Calculated properties

Crystal; Space group; System; Theory; Remark; Result
NiCu; P63/mmc; (10-10) surface, 6.4 Å film; LDA; -; theoretical band gap 0.00 eV
(112̄0)-oriented Al2 Cu4 Ni1 surface; R3m; film 6.6 angstroms in thickness; EAM (force field); -; surface energy 1.55 J/m²
Ru4RhPt3; P4mm; -; HSE06; -; density of states within about 0.2 eV of the Fermi level 0.836 states/eV per atom
Co2 Ir1 Ru2; Cm; -; LDA; -; net moment 0.29 μB per atom
(112̄0)-oriented Au2 Ca1 Mg1 surface; R3̄m; film 4.7 angstroms in thickness; BLYP; doubtful: it includes the strain energy of another functional's geometry; surface energy 0.72 J/m²
Ba5SnS6; C2/m; neutral Ba interstitial, 36-atom cell; DD-RSH-CAM; -; "theoretical widest gap near the Fermi level 1.719 eV; theoretical gap between filled and empty levels 1.719 eV"
Ir1 Y5 Zn4; P4/mmm; -; PBEsol; -; bulk modulus 77 GPa
Co1 Cu2 Ni3; P3m1; -; PET-OMat-S (machine-learned potential); -; volume 11.1 Å³ per atom
(100)-oriented Au4 Ba1 La1 surface; I4̄m2; film 8.4 angstroms in thickness; r2SCAN; -; surface energy 0.78 J/m²
Al1 C2 Nb4; Cmcm; point defect Sn(Al), 1 in every 4 substituted; r2SCAN; -; substitution energy 0.98 eV
ordered LaSe₀.₈S₀.₂; I4/mmm; -; PET-OMAD-S (machine-learned potential); -; "shear modulus (Hill average) 18.62 GPa; Young's modulus (Hill average) 51.83 GPa; elastic constant C11 104.6 GPa; elastic constant C12 98.73 GPa; elastic constant C13 32.22 GPa; elastic constant C33 182.9 GPa"
K2PbSSe; P-1; neutral S-on-Se antisite, 30-atom cell, from the pure elements; SevenNet-0+D3(BJ) (machine-learned potential); doubtful: it relaxed to a cell whose proportions differ from the given one's by over 8%; defect formation energy -0.06 eV
Mn3Co3Si2; R3m; (11-20) surface, 5.9 Å film; HSE06; -; net moment 2.00 μB per atom
rhombohedral Bi; R-3m; As substituting for Bi, 1 in 32; r2SCAN+SOC; doubtful: it includes the strain energy of another functional's geometry; substitution energy 0.21 eV
Mo2 Pt5 Rh2; C2/m; -; LDA; doubtful: it includes the strain energy of another functional's geometry; energy of formation -0.27 eV per atom
Bi1 Br6 Rh1; C2; 2D sheet, thickness of 3 layers; LDA; -; theoretical smallest direct gap 1.345 eV